Calculated properties

* monoclinic Fe1 Pd6 Zn5 (space group C2/m, #12), (1 0 0) face, thickness t = 19.6 Å: HISS (remark: doubtful: it includes the strain energy of another functional's geometry) surface energy γ 1.32 J/m^2